{"compound": "ZnH₄O₂Br₂", "space_group": "C2/m, No. 12", "method": "DFT-PBEsol", "⟨d_NN⟩ (Zn site, 2-fold coordination) [Å]": 2.024}